Compound	Symmetry	Case	Functional	Theoretical band gap in the cell [eV]
CdAlSbSe	Cc, No. 9	light: sun, lifetime: 1, gap: HSE06, bands: semilocal	HSE06, with r2SCAN's spin-orbit correction	1.48